Simulation summary

compound & case & functional & mean length of the Be atom's bonds to the host (as an adatom) [Å] & mean length of the Be atom's bonds to the host (in the top layer) [Å] \\
\hline
clean GaP(110) surface & reaction Be (adatom) + Ga (top layer) → Be (top layer) + Ga (adatom) (incorporation of an adatom), in-plane supercell area of 1.25 nm² & r²SCAN+rVV10 & 2.33 & 2.11 \\